Ta₄CN (space group C2/m), neutral hydrogen in an interstitial position, 36-atom cell by WC -> density of states within about 0.4 eV of the Fermi level 0.367 states/eV per atom
CuAuCa₂ (space group P4/mmm) by PBEsol -> density of states within about 0.4 eV of the Fermi level 0.632 states/eV per atom
SnGeSi (space group P3̄m1) by r2SCAN+SOC -> density of states within about 0.4 eV of the Fermi level 0.208 states/eV per atom
Al₃Ir₂La (space group Cmcm), neutral antisite iridium on the aluminum sublattice (9-fold site), 24-atom cell by r²SCAN -> density of states within about 0.4 eV of the Fermi level 0.493 states/eV per atom
Nb (space group P63/mmc), Mo substituting for Nb (16-fold site), 1 in 36 by r2SCAN+rVV10+SOC -> density of states within about 0.4 eV of the Fermi level 0.763 states/eV per atom
L10 AuCu (space group P4/mmm), Mo substituting for Au, 1 in 16 by BEEF-vdW -> density of states within about 0.4 eV of the Fermi level 0.377 states/eV per atom
W₃NbC₄ (space group Fmm2) by HSE12 -> density of states within about 0.4 eV of the Fermi level 0.269 states/eV per atom
AuPtScMg (space group F4̄3m), substitutional silver impurity at the gold site, 1 in 16 by HSE12 -> density of states within about 0.4 eV of the Fermi level 0.388 states/eV per atom
Zr3TaNb2N6 (space group P3m1) by PBEsol -> density of states within about 0.4 eV of the Fermi level 0.328 states/eV per atom
MoW₄Nb₂Ta (space group Pmmm) by r²SCAN -> density of states within about 0.4 eV of the Fermi level 0.510 states/eV per atom
CuAg₄ (space group P4/mmm), substitutional magnesium impurity at the silver site (site 5 of 5), 12.5% Mg by HISS (remark: doubtful: it relaxed to a cell whose proportions differ from the given one's by over 8%) -> density of states within about 0.4 eV of the Fermi level 0.239 states/eV per atom
AuHf₄C₂S (space group P6̄m2), neutral krypton in an interstitial position, 32-atom cell by MS-B86bl -> density of states within about 0.4 eV of the Fermi level 0.321 states/eV per atom
ordered Ba₀.₅Sr₀.₅Fe₂Se₄ (space group P4/m) by HSE06 (remark: not the ground state) -> density of states within about 0.4 eV of the Fermi level 0.320 states/eV per atom, spin polarisation near the Fermi level 66.38 %, largest spin moment on one atom 3.060 μB
MoHfAs (space group P31m) by HSE06 -> density of states within about 0.4 eV of the Fermi level 0.298 states/eV per atom
Zn₄Mg₅ (space group I4/mmm), substitutional gallium impurity at the zinc site, 1 in 12 by LDA -> density of states within about 0.4 eV of the Fermi level 0.347 states/eV per atom
AgRhF5 (space group C2/c), neutral F vacancy (site 3 of 3), 28-atom cell by r²SCAN -> density of states within about 0.4 eV of the Fermi level 0.424 states/eV per atom, spin polarisation near the Fermi level -58.76 %, net spin moment of the cell 3 μB, largest spin moment on one atom 0.400 μB